First-principles data

Calculations on the (10-10) facet of Sr2BaO3 [P-3m1] (top layer O (out of SrO), then Sr (out of SrO) and BaO) with DFT (r2SCAN) yield a calculated gap at face of 2.31 eV.
With DFT (r2SCAN), we obtain for the (010) facet of NiZr3O [Cmcm] (top layer half a layer of O, then Zr) a tensile surface stress averaged over directions of 0.8 N/m.
With r2SCAN with HSE06 band edges, we obtain for a missing O atom (v_O) in WLu6O12 [R-3] (frac. coords [0.03, 0.22, 0.4], Wyckoff symbol 18f) (remark: further charges may be stable) an emission width at 300 K (hole capture at charge +1) of 0.67 eV.
Calculations on the (001) facet of Ta2HfP [Cmcm] (top layer Ta, then Ta) with DFT (r2SCAN) yield a work function of 4.1 eV.
Calculations on WAg2S4 [P-42m] with r2SCAN+rVV10 yield a layer ionisation energy of 5.75 eV, a layer electron affinity of 4.12 eV, a layer thickness between outermost nuclei of 2.76 Å, a layer strain when freed of 0.3 %, a layer spacing in the crystal of 5.28 Å and a shortest contact between layers of 3.55 Å.
Calculations on a neutral missing Zn atom (v_Zn) in AlZn2AgTe4 [I-42m] (μ_Zn at the Zn-rich limit) with r2SCAN+rVV10 yield a defect formation energy of 2.3 eV.
With DFT (r2SCAN), we obtain for a dilute Ba impurity in PdYb3 [Pnma] (remark: it replaces Yb; with a chemical potential of -0.05 eV for the replaced atom) a heat of solution from its element of 0.67 eV.
With hybrid DFT (HSE06), we obtain for the (0001) facet of Au3CsSe2 [P-3m1] (top layer half a layer of Cs, then Se, from the bulk band edges) an ionization energy of 4.3 eV.
Calculations on the (101) facet of TiBa3S5 [I4/mcm] (top layer half a layer of S, then Ba, from the bulk band edges) with r2SCAN+rVV10 yield an electron affinity of 3.6 eV.
Calculations on the (110) surface of AuGeP [C2] (ending in P over Au and, on the other side, ending in Ge over Au) with DFT (r2SCAN) yield a mean surface energy of 1.13 J/m² and a mean tensile surface stress averaged over directions of 0.2 N/m.
Calculations on a dilute Ir impurity in Ti4BN2 [Cmcm] with DFT (r2SCAN) (remark: it replaces B; with a chemical potential of -1.49 eV for the replaced atom) yield a heat of solution from its element of 0.20 eV.
Calculations on the (10-11) surface of KCu4As2 [R-3m] (ending in half a plane of K over Cu) with DFT (r2SCAN) yield a tensile surface stress averaged over directions of -0.6 N/m.